Simulation summary

r²SCAN+D4 gives half-Heusler MnNiSb a lattice constant a of 5.869 Å. In the lab, it shows a = 5.915 Å (MgAgAs type).